crystal & case & method & remark & result \\
\hline
Ti-substituted ZrO$_{2}$ with the tetragonal P42/nmc structure and an Ti cation fraction of 37.5% & zero external stress, random alloy modelled by one Zr$_{20}$Ti$_{12}$O$_{64}$ SQS & r²SCAN+rVV10 & this method missed its lab check; the tetragonal cell is distorted, and is tetragonal only on average & mean static permittivity (at fixed strain) 43.6; lowest principal static permittivity (at fixed strain) 21.3; middle principal static permittivity (at fixed strain) 47.3; highest principal static permittivity (at fixed strain) 62.1 \\
amorphous InGaZnO4 (cooled at 270 K/ps) & In atom (neighbours O at 2.07, 2.10, 2.16 and 2.17 Å; H at 1.78 Å; nearest metal Zn at 3.14 Å; 1.78 Å from the defect) at an O vacancy holding one H (charge +1; as H on metal; the missing O was bonded to 2 In, 1 Ga and 1 Zn; nearest metals In at 2.0 Å, Zn at 2.2 Å, In at 2.8 Å, Ga at 3.3 Å and Ga at 3.5 Å) & r2SCAN meta-GGA & such values missed their lab check, which had only other elements; a learned potential made the glass; includes a lasting rearrangement of the glass; the sign means little, as η is near 1 & quadrupole coupling C_Q of ¹¹⁵In -242 MHz; field-gradient asymmetry η 0.99 \\